DFT results

single Ru adatom on the Cu(100) surface whose outermost layer is one-quarter Zn by transition-state theory on PBEsol with r²SCAN+rVV10's prefactor (remark: not checked against measurements; the added element's arrangement is assumed; the prefactor is assumed, and may be tenfold off) => rate per path of exchange with a surface atom (25 °C) 310 s⁻¹, rate per path of exchange with a surface atom (100 °C) 33000 s⁻¹, rate per path of exchange with a surface atom (250 °C) 6.8e+06 s⁻¹, rate per path of exchange with a surface atom (400 °C) 1.3e+08 s⁻¹
single Cu adatom on a (1×1) Cu monolayer on Mo(110) by transition-state theory on PBEsol with r²SCAN+rVV10's prefactor (remark: not checked against measurements; it's partly embedded in the top layer; the added element's arrangement is assumed; the prefactor is assumed, and may be tenfold off) => rate per path of exchange with a surface atom (25 °C) 2.2e+10 s⁻¹, rate per path of exchange with a surface atom (100 °C) 6.3e+10 s⁻¹, rate per path of exchange with a surface atom (250 °C) 2.2e+11 s⁻¹